DFT results

molybdenum (Mo) (Im-3m), freestanding 0.67 nm thick membrane with (110) surface orientation, made, 3 atomic planes, ordered array of 7.1 N adatoms per nm² on the upper surface | r²SCAN (remark: not checked against measurements) | adsorption energy per N atom relative to ½ N2 (negative = bound, no ZPE): -1.73 eV